Task: estimate the PBEsol result for MgCdRh8Zn4Si2 (space group #139) (sheared by +3% between the [001] and [100] axes).
Answer: DOS within ~0.4 eV of EF 0.345 states/eV per atom, strain energy per atom 4.050 meV/atom and τ 3.217 GPa

Q: What does vdW-DF-cx give for MnCo2Pt8 (space group #12)?
A: The DOS within ~0.4 eV of EF is 1.156 states/eV per atom, the spin polarisation in the vicinity of the Fermi level is -16.62 % and the largest on-site spin moment is 3.642 Bohr magnetons.

Task: estimate the r2SCAN result for La3V2N6 (space group I4/mmm).
Answer: DOS within ~0.4 eV of EF 0.234 states/eV per atom

Task: estimate the PBEsol result for V11Mo (space group Immm) (-0.75% uniaxial strain along [010]).
Answer: DOS within ~0.4 eV of EF 1.500 states/eV per atom, strain energy per atom 0.474 meV/atom and σ_uniaxial (tensile > 0) -1.593 GPa